{"formula": "Cd2O3", "sg": "R-3m", "xc": "r²SCAN", "atomic volume [Å³ per atom]": 13}
{"formula": "ordered Ba0.2Sr0.8O", "sg": "R-3m", "xc": "r2SCAN+rVV10", "rigidity modulus [GPa]": 53, "E [GPa]": 135}
{"formula": "CaZrAsO8P", "sg": "I-4m2", "xc": "HSE06", "theoretical band gap Eg [eV]": 5.6}
{"formula": "Al7BeMgLi3Sb4Te8", "sg": "P1", "xc": "HSE06", "theoretical band-gap energy (incl. SOC) [eV]": 1.75}
{"formula": "B20 MnSi", "sg": "P213", "case": "(100) surface", "xc": "r²SCAN", "remark": "on (100), O next to Mn, H to Mn and Si", "ΔE‡_diss from H2O(g) (r²SCAN) [eV]": 0.33, "dissociation barrier of adsorbed H2O (r2SCAN) [eV]": 1.02, "energy of the H2O dissociation transition state with the r2SCAN functional [eV]": 0.33}
{"formula": "Li2ZnSiTeSe3", "sg": "Pmn21", "xc": "HSE06", "theoretical band gap Eg [eV]": 2.3}
{"formula": "CuCsTe", "sg": "P213", "xc": "r2SCAN+rVV10", "heat of formation [eV per atom]": -0.7}
{"formula": "BaRa2K2O4", "sg": "Cm", "case": "(010) slab", "xc": "HSE06, as a correction to r2SCAN", "electron affinity (EA) from the HSE06 hybrid functional [eV]": 1.34, "HSE06 E_vac − E_VBM at the most stable surface [eV]": 3.39}
{"formula": "Mn5KGe3", "sg": "P4/nmm", "xc": "r²SCAN", "atomic volume [Å³ per atom]": 19}
{"formula": "Sn3PbTe4", "sg": "Pm-3m", "case": "(100) slab", "xc": "r2SCAN+rVV10", "surface energy [J/m2]": 0.3}
{"formula": "LaEu2", "sg": "R-3m", "xc": "r2SCAN+rVV10", "atomic volume [Å³ per atom]": 40}
{"formula": "ZnTi4Sr", "sg": "P-3m1", "case": "nonmagnetic calculation", "xc": "r2SCAN+rVV10", "mass density [g/cc]": 4.10, "cohesive energy Ec [eV per atom]": 3.91, "N(EF) [per eV per atom]": 0.835}
{"formula": "AlSc2C MAX phase", "case": "(10-10) slab", "xc": "PBEsol", "surface energy [J/m2]": 1.1}
{"formula": "HfZr2Ni2", "sg": "Pnnm", "xc": "r²SCAN", "atomic volume [Å³ per atom]": 18}
{"formula": "ZnGa17N18", "sg": "Cm", "xc": "r²SCAN", "heat of formation [eV per atom]": -0.6}
{"formula": "Au4La2K", "sg": "I4/mmm", "xc": "PBEsol", "bulk modulus K [GPa]": 37}